r2SCAN+U run on PdMgCuO₄ (Imma) finished: field gradient Vzz (Cu) = -15.6 ×10²¹ V/m², field gradient's asymmetry (Cu) = 0.09, quadrupole coupling size (Cu) = 82.9 MHz, highest NQR line (Cu) = 41.5 MHz, field gradient Vzz (Mg) = 0.28 ×10²¹ V/m², field gradient's asymmetry (Mg) = 0.09
r2SCAN+U run on Ba2CaCuFe2F14 (C2/c) finished: field gradient Vzz (Ba) = 5.26 ×10²¹ V/m², field gradient's asymmetry (Ba) = 0.49, quadrupole coupling size (Ba) = 30.0 MHz, highest NQR line (Ba) = 15.6 MHz, field gradient Vzz (Ca) = 2.41 ×10²¹ V/m², field gradient's asymmetry (Ca) = 0.71
DFT-r2SCAN run on Rh₂ThGe₂ (I4/mmm) finished: field gradient Vzz (Th) = -11.4 ×10²¹ V/m², field gradient's asymmetry (Th) = 0.00, quadrupole coupling size (Th) = 854 MHz, highest NQR line (Th) = 256 MHz, field gradient Vzz (Rh) = -2.94 ×10²¹ V/m², field gradient's asymmetry (Rh) = 0.00
DFT-r2SCAN run on PtLaGe₂ (Cmcm) finished: field gradient Vzz (La) = 3.33 ×10²¹ V/m², field gradient's asymmetry (La) = 0.04, quadrupole coupling size (La) = 16.6 MHz, highest NQR line (La) = 3.55 MHz
DFT-r2SCAN run on RhRbF₄ (I4/mcm) finished: field gradient Vzz (Rb) = 1.22 ×10²¹ V/m², field gradient's asymmetry (Rb) = 0.00, quadrupole coupling size (Rb) = 3.95 MHz, highest NQR line (Rb) = 1.97 MHz, field gradient Vzz (Rh) = -12.1 ×10²¹ V/m², field gradient's asymmetry (Rh) = 0.00
DFT-r2SCAN run on ZrRh4Zn2Sn (P4/mmm) finished: field gradient Vzz (Sn) = -2.02 ×10²¹ V/m², field gradient's asymmetry (Sn) = 0.00
DFT-r2SCAN run on Ti3Nb4Mo2 (C2/m) finished: field gradient Vzz (Mo) = 4.00 ×10²¹ V/m², field gradient's asymmetry (Mo) = 0.65, quadrupole coupling size (Mo) = 2.13 MHz, highest NQR line (Mo) = 0.597 MHz
r2SCAN+rVV10 run on TiRb₂I₄Cl₂ (C2/m) finished: field gradient Vzz (Rb) = -0.79 ×10²¹ V/m², field gradient's asymmetry (Rb) = 0.71, quadrupole coupling size (Rb) = 2.57 MHz, highest NQR line (Rb) = 1.39 MHz, field gradient Vzz (Ti) = -5.10 ×10²¹ V/m², field gradient's asymmetry (Ti) = 0.11
DFT-r2SCAN run on Nb₆TaTi₈ (R3̄) finished: field gradient Vzz (Ta) = -9.18 ×10²¹ V/m², field gradient's asymmetry (Ta) = 0.00, quadrupole coupling size (Ta) = 704 MHz, highest NQR line (Ta) = 151 MHz, field gradient Vzz (Nb) = 6.30 ×10²¹ V/m², field gradient's asymmetry (Nb) = 0.45
r2SCAN+U run on W₂FeYO₈ (P1̄) finished: field gradient Vzz (Y) = -5.72 ×10²¹ V/m², field gradient's asymmetry (Y) = 0.59, field gradient Vzz (Fe) = 13.3 ×10²¹ V/m², field gradient's asymmetry (Fe) = 0.30
DFT-r2SCAN run on Zn₃PdLa₂Ge₄ (P4̄m2) finished: field gradient Vzz (La) = -2.68 ×10²¹ V/m², field gradient's asymmetry (La) = 0.85, quadrupole coupling size (La) = 13.4 MHz, highest NQR line (La) = 2.64 MHz, field gradient Vzz (Pd) = -2.39 ×10²¹ V/m², field gradient's asymmetry (Pd) = 0.00
DFT-r2SCAN run on Zr₂HfSc (R3m) finished: field gradient Vzz (Sc) = -1.49 ×10²¹ V/m², field gradient's asymmetry (Sc) = 0.00, quadrupole coupling size (Sc) = 7.91 MHz, highest NQR line (Sc) = 1.69 MHz, field gradient Vzz (Hf) = 12.9 ×10²¹ V/m², field gradient's asymmetry (Hf) = 0.00
r2SCAN+rVV10 run on AlGaSe₃ (Cmc2₁) finished: field gradient Vzz (Ga) = 3.31 ×10²¹ V/m², field gradient's asymmetry (Ga) = 0.80, quadrupole coupling size (Ga) = 13.7 MHz, highest NQR line (Ga) = 7.54 MHz, field gradient Vzz (Al) = -0.50 ×10²¹ V/m², field gradient's asymmetry (Al) = 0.58
r2SCAN+rVV10 run on BaSr2AsN (P4/mmm) finished: field gradient Vzz (N) = -1.59 ×10²¹ V/m², field gradient's asymmetry (N) = 0.00, quadrupole coupling size (N) = 0.786 MHz, highest NQR line (N) = 0.589 MHz
DFT-r2SCAN run on SnPtRh₂ (P4/mmm) finished: field gradient Vzz (Rh) = -4.14 ×10²¹ V/m², field gradient's asymmetry (Rh) = 0.18, field gradient Vzz (Sn) = -2.84 ×10²¹ V/m², field gradient's asymmetry (Sn) = 0.00
r2SCAN+rVV10 run on AuRb₃Cs₂P₂ (P6₃/mmc) finished: field gradient Vzz (Cs) = -2.81 ×10²¹ V/m², field gradient's asymmetry (Cs) = 0.00, quadrupole coupling size (Cs) = 0.233 MHz, highest NQR line (Cs) = 0.050 MHz, field gradient Vzz (P) = 2.33 ×10²¹ V/m², field gradient's asymmetry (P) = 0.00
DFT-r2SCAN run on Sr3(AsO4)2 (R-3m) finished: field gradient Vzz (As) = -1.54 ×10²¹ V/m², field gradient's asymmetry (As) = 0.00, quadrupole coupling size (As) = 11.6 MHz, highest NQR line (As) = 5.78 MHz
DFT-r2SCAN run on ordered Cd₀.₅Zn₀.₅S (R3m) finished: field gradient Vzz (Cd) = -1.03 ×10²¹ V/m², field gradient's asymmetry (Cd) = 0.00, field gradient Vzz (Zn) = -0.88 ×10²¹ V/m², field gradient's asymmetry (Zn) = 0.00, quadrupole coupling size (Zn) = 2.60 MHz, highest NQR line (Zn) = 0.780 MHz
r2SCAN+rVV10 run on Rb3Ru2Br9 (P63/mmc) finished: field gradient Vzz (Ru) = 16.6 ×10²¹ V/m², field gradient's asymmetry (Ru) = 0.00, quadrupole coupling size (Ru) = 185 MHz, highest NQR line (Ru) = 55.5 MHz
DFT-r2SCAN run on AgPtCaSr (Amm2) finished: field gradient Vzz (Sr) = -1.93 ×10²¹ V/m², field gradient's asymmetry (Sr) = 0.97, quadrupole coupling size (Sr) = 14.3 MHz, highest NQR line (Sr) = 2.18 MHz, field gradient Vzz (Ca) = 1.42 ×10²¹ V/m², field gradient's asymmetry (Ca) = 0.49
DFT-r2SCAN run on Co2AsTe (P-6m2) finished: field gradient Vzz (Co) = 1.49 ×10²¹ V/m², field gradient's asymmetry (Co) = 0.00, quadrupole coupling size (Co) = 15.2 MHz, highest NQR line (Co) = 3.25 MHz, field gradient Vzz (As) = 9.34 ×10²¹ V/m², field gradient's asymmetry (As) = 0.00
DFT-r2SCAN run on TiIn₂CdO₆ (R3) finished: field gradient Vzz (Cd) = 9.85 ×10²¹ V/m², field gradient's asymmetry (Cd) = 0.00, field gradient Vzz (Ti) = 2.18 ×10²¹ V/m², field gradient's asymmetry (Ti) = 0.00, quadrupole coupling size (Ti) = 13.0 MHz, highest NQR line (Ti) = 2.79 MHz
r2SCAN+rVV10 run on IrSrCl₆ (C2/c) finished: field gradient Vzz (Sr) = 2.72 ×10²¹ V/m², field gradient's asymmetry (Sr) = 0.09, quadrupole coupling size (Sr) = 20.1 MHz, highest NQR line (Sr) = 3.35 MHz
DFT-r2SCAN run on Ti₃CoCu₂S₈ (R3̄m) finished: field gradient Vzz (Cu) = 2.06 ×10²¹ V/m², field gradient's asymmetry (Cu) = 0.00, quadrupole coupling size (Cu) = 11.0 MHz, highest NQR line (Cu) = 5.48 MHz, field gradient Vzz (Co) = 0.55 ×10²¹ V/m², field gradient's asymmetry (Co) = 0.00